formula, case, method, remark, In 3d5/2 XPS binding energy referred to the vacuum level of the surface before adsorption and calibrated to a single measured peak [eV]
bare a-InGaZnO4 surface, "surface In atom (bonded to 4 O, and to N of the adsorbate; 1.1 Å below the adsorbate-free surface's top heavy atom) beside intact adsorbed Zr(NMe2)4, at a coverage of 0.86/nm²", PBEsol ΔSCF on r2SCAN+rVV10 geometries, "its lab check passed, but had no case like this; one small patch, and a learned potential made the glass; partly dissociated, with a bond stretched by over 18%; its calibration, in a metal, may not carry over", 450.01
α-cristobalite SiO2(101) with 4.9 single silanols per nm², "In atom (in C5H14InO; bonded to 2 C and O, and to O of the surface) of reacted InMe2(OiPr) (turned into C5H14InO (with H from the slab, on O)), coverage 0.61 per nm²", r2SCAN ΔSCF on r2SCAN+rVV10 geometries, "its lab check passed, but had no case like this; its calibration, in a metal, may not carry over; other products may be lower", 450.45